Mn4NbZr [P-3m1, No. 164]
functional: LAK
remark: doubtful: the cells may be in different spin or electronic states, so their differences needn't come from the stated change
DOS within ~0.4 eV of EF: 0.676 states/eV per atom

lisiguangite (BiPtCuS3), (001) surface plane, film 6.2 angstroms in thickness
functional: HISS
calculated direct gap Eg,dir: 2.122 eV

AlCrTiC [P-6m2, No. 187], neutral aluminum-on-chromium antisite (Al_Cr), supercell of 32 atoms
functional: rMS-RPBEl
DOS within ~0.4 eV of EF: 0.439 states/eV per atom
spin polarisation near the Fermi level: 5.94 %
total magnetization of the cell: 7.718 Bohr magnetons
maximum site-projected spin moment: 1.566 Bohr magnetons

PdAu2Sn2Sb2 [C2/m], (110) surface, 11.8 Å film
functional: HSE06
work function φ: 4.47 eV

CaCo4Sn6, (001) film, about 9 Å thick (on the ordered crystal's own axes)
functional: HSE12s
calculated bandgap: 0.00 eV

Ga5Mg2 [I4/mmm, No. 139], neutral gallium vacancy (V_Ga) (8-fold site), 28-atom host supercell, Mg-rich regime
functional: r2SCAN
defect formation enthalpy ΔHf: 1.06 eV

ZrHf2SiC4(11-20) slab [P3m1, No. 156], film 7.0 angstroms in thickness
functional: PBEsol
E_vac − E_VBM: 3.74 eV

wolframite-type TaGaO4, substitutional platinum on the gallium site (Pt_Ga), sublattice concentration 1/4
functional: LDA
remark: doubtful: it includes the strain energy of another functional's geometry
substitution energy E_sub: 5.09 eV

TaHfN2(10-10) slab [P-3m1, No. 164], film 10.3 angstroms in thickness
functional: PBEsol
surface energy σ: 0.54 J/m²

1T-TiS2, substitutional silicon on the titanium site (Si_Ti), sublattice concentration 1/9
functional: PET-MAD-S 1.6 (machine-learned potential)
remark: doubtful: it includes the strain energy of another functional's geometry
substitution energy E_sub: 3.00 eV

pyrite-type PbO2 [Pa-3, No. 205], substitutional chlorine on the oxygen site (Cl_O), sublattice concentration 1/16
functional: HSE06
calculated electronic gap between occupied and empty levels: 0.000 eV

Ga3RuY [Pm-3m, No. 221], substitutional lead on the gallium site (Pb_Ga) (14-fold site), sublattice concentration 1/18
functional: OFR2
remark: doubtful: it includes the strain energy of another functional's geometry
substitution energy E_sub: 0.01 eV

Ag3AsSe4 [P-43m], neutral Ag-on-Se antisite, 32-atom cell
functional: r2SCAN-L
DOS within ~0.4 eV of EF: 0.348 states/eV per atom

NiRh2LaB [P2/m, No. 10], substitutional iron on the nickel site (Fe_Ni), sublattice concentration 1/6
functional: SOGGA
remark: doubtful: it includes the strain energy of another functional's geometry
substitution energy E_sub: 0.90 eV

W4VCN4 [P3m1, No. 156], substitutional fluorine on the nitrogen site (F_N) (site 4 of 4), sublattice concentration 1/16
functional: r2SCAN
cell parameter a: 2.861 Å
cell parameter along the c axis: 14.22 Å
average of the 6 shortest interatomic distances from the doping site: 2.360 Å
relative change in mean atomic volume: 1.678 %

InScS3 [P21/m, No. 11]
functional: GW (G₀W₀@r2SCAN)
calculated direct gap Eg,dir: 3.437 eV

Zn2Ca [P63/mmc, No. 194]
functional: PBEsol
DOS within ~0.4 eV of EF: 0.457 states/eV per atom

Fe2Si [P-3m1]
functional: HSE12s
DOS within ~0.4 eV of EF: 0.315 states/eV per atom
spin polarisation near the Fermi level: -42.55 %
maximum site-projected spin moment: 3.140 Bohr magnetons

Mo2Nb(001) slab [I4/mmm, No. 139], film 19.1 angstroms in thickness
functional: HSE06
remark: doubtful: it includes the strain energy of another functional's geometry
surface energy σ: 4.25 J/m²

NiAgO2(100) slab [C2/m, No. 12], film 10.4 angstroms in thickness
functional: r2SCAN+rVV10
remark: doubtful: it includes the strain energy of another functional's geometry
surface energy σ: 0.24 J/m²

Fe6V7(10-11) slab [R-3m, No. 166], film 8.0 angstroms in thickness
functional: PBEsol
remark: doubtful
net spin moment: 0.30 Bohr magnetons per atom

InSbSeTe2 [R-3m, No. 166]
functional: SevenNet-l3i5+D3(BJ) (machine-learned potential)
remark: without LO-TO splitting
ω_max(Γ): 173 1/cm

CuTeSeCl [P21/c], sheet, 1 layer
functional: LDA
CBM depth below vacuum: 4.24 eV

Ti3MoAl2 [P-3m1]
functional: EAM (force field)
V/N: 17.7 Å³ per atom

GaIn5P2As4 [P3m1, No. 156], substitutional silicon on the gallium site (Si_Ga), sublattice concentration 1/4
functional: GAM
remark: doubtful: the moment doesn't fit the electron count, so bands are partly filled on this k-mesh
total magnetization of the cell: 0.556 Bohr magnetons
maximum site-projected spin moment: 0.035 Bohr magnetons

Sn8CdMgTe10 [P4/m, No. 83]
functional: PET-MAD-S 1.6 (machine-learned potential)
isotropic shear modulus μ (Hill approximation): 20.70 GPa
Young's modulus E in the Hill approximation: 52.79 GPa
highest Γ-point phonon frequency of the simulation cell: 168.5 1/cm
ΔE_mix vs. I4/m CdSn4Te5 and I4/m MgSn4Te5: -0.039 meV per atom
VRH Poisson's ratio: 0.275
longitudinal wave velocity of the polycrystalline aggregate: 3.274 km s⁻¹

PdRh2Ru [R-3m, No. 166]
functional: r2SCAN+SOC
E_f: 0.02 eV/atom

rock salt InTe, substitutional gold on the indium site (Au_In), sublattice concentration 1/16
functional: r2SCAN+SOC
remark: doubtful: it includes the strain energy of another functional's geometry
substitution energy E_sub: 0.70 eV

La4MgCaSe2S4 [Pm, No. 6]
functional: PBEsol
DOS within ~0.4 eV of EF: 0.377 states/eV per atom
ΔE_mix vs. P2/m CaMgLa4S6 and P2/m CaMgLa4Se6: 14.08 meV per atom

RhCrTi2 [P4/mmm, No. 123]
functional: r2SCAN
DOS within ~0.4 eV of EF: 0.782 states/eV per atom

RuMo7N8 [P3m1, No. 156], substitutional carbon on the nitrogen site (C_N) (site 4 of 4), sublattice concentration 1/16
functional: PBEsol
substitution energy E_sub: 1.12 eV

Ni4Ca3Si4 [I-43m, No. 217]
functional: r2SCAN
cell parameter a: 7.151 Å